K2 Mg1 S2 in Ibam, #72; DFT (r2SCAN); volumetric mass density 2.00 g cm⁻³; energy relative to the most stable decomposition products -35 meV/atom; cohesive energy per atom 3.38 eV/atom
Cu1 Mo2 Nb1 Se6 in P63/mcm, #193; hybrid DFT (HSE06); calculated band gap 0.96 eV
Al1 Ba2 Nb1 O6 in P63mc, #186; DFT (r2SCAN); volumetric mass density 6.26 g cm⁻³; energy relative to the most stable decomposition products 19 meV/atom; cohesive energy per atom 6.33 eV/atom
CsSc4SnO2Te2 in P-3m1, (10-10) surface; DFT (r2SCAN); surface energy γ 0.22 J/m^2
Be5Ge2Si3N10 in C222, (501) surface; DFT (r2SCAN); surface energy γ 2.53 J/m^2
Cs1 Na1 O1 in R-3m, #166; r2SCAN+rVV10; exfoliation energy 13.0 meV Å⁻²
Ba1 N4 Na2 Th2 in R-3m, #166; r2SCAN+rVV10; volume per atom 17.5 A^3/atom
B2 F10 H1 Nd1 in P21/m, #11, neutral boron vacancy (V_{B}); DFT (r2SCAN) (remark: 4f moments left out); M_tot(with vacancy) − M_tot(pristine) 1 μB
Ag4 Ca5 F24 Mg5 in P21/c, #14; DFT (r2SCAN); net magnetization 0.00 μB per atom
Cs2MgSe2 in Ibam; hybrid DFT (HSE06); calculated Eg (direct) 3.62 eV; calculated Eg (with SOC) 3.31 eV
F3 Tl1 in Pnma, #62; DFT (r2SCAN); net magnetization 0.00 μB per atom
Ho5 Pt4 (010) surface in Pnma, #62; DFT (r2SCAN); surface energy γ 1.07 J/m^2
B1 Be12 C7 in R-3, #148; DFT (r2SCAN); net magnetization 0.00 μB per atom
KMoO3(OH) in P21/c; DFT (r2SCAN); calculated Eg (direct) 4.66 eV
CoPt2Cu in P4/mmm; DFT (r2SCAN); E_form -0.17 eV/atom
spinel HgAl2S4; hybrid DFT (HSE06); calculated Eg (direct) 2.41 eV
C1 Ga2 Mn2 in P63/mmc, #194; DFT (r2SCAN); K0 119 GPa
3R-MoS2 (11-20) surface; the study of adsorption in HSE06 (starting from r2SCAN's structures); energy of hydrogen adsorption with the Heyd–Scuseria–Ernzerhof (HSE06) functional -0.74 eV
Ge2 Ho1 Li1 Te4 (010) surface in Pbam, #55, against: TiO2; r2SCAN+rVV10 (remark: about 0.7 eV less on a face of like energy; 4f levels left out); E_vac − E_VBM (semilocal DFT) 4.86 eV; CBM depth below vacuum (semi-local functional) 3.86 eV
Al2 B1 Mn1 (001) surface in Pmmn, #59, slab: large; DFT (r2SCAN); adsorption energy E_ads of H at the r2SCAN level 0.01 eV; adsorption energy E_ads of N at the r2SCAN level -1.34 eV; r²SCAN adsorption energy difference ΔE_H* − ΔE_N* 1.35 eV
RaSn2O5 in P21/c; hybrid DFT (HSE06); volume per atom 15.2 A^3/atom
La4Ge4O5N6 in P213; DFT-PBEsol; K0 101 GPa
Al1 C2 Nb4 in Cmcm, #63; DFT (r2SCAN); net magnetization 0.00 μB per atom
Be1 Cs1 Rb1 Si1 Te4 in C2, #5; r2SCAN+rVV10; E_form -0.72 eV/atom
PbO in Pnma; r2SCAN+rVV10; E_form -1.24 eV/atom [experiment: PbO (phase not stated): formation enthalpy = -52.46 kcal/mol (291 K)]
Co1 Fe1 Si4 Tc2 Th2 (001) surface in Ibam, #72; DFT (r2SCAN); surface energy γ 1.62 J/m^2
Ba1 P1 Sb2 in C2/m, #12; r2SCAN+rVV10; K0 36 GPa
Cu4 Mg4 Ni1 O9 in I4/mmm, #139; a learned potential, on a structure that the potential relaxed and DFT didn't; MLIP-relaxed volume (no DFT relaxation) 9.28 A^3/atom; MLIP formation energy (MLIP-relaxed structure, no DFT relaxation) -1.783 eV/atom; MLIP energy above competing phases (MLIP-relaxed structure, no DFT relaxation) 88 meV/atom
B1 N1 Zr4 in C2/m, #12, neutral boron vacancy (V_{B}); DFT (r2SCAN); M_tot(with vacancy) − M_tot(pristine) 0.00 μB
O1 Sc2 Si1 Sn1 Tb2 in C2/m, #12; DFT (r2SCAN); volumetric mass density 6.49 g cm⁻³; energy relative to the most stable decomposition products 2 meV/atom; DOS at EF 0.48 per eV per atom
Ge4Te3Se in P3m1; DFT (r2SCAN); volumetric mass density 5.45 g cm⁻³; cohesive energy per atom 3.20 eV/atom
Al1 Ga1 Lu2 O6 in P21/c, #14; hybrid DFT (HSE06); volume per atom 10.3 A^3/atom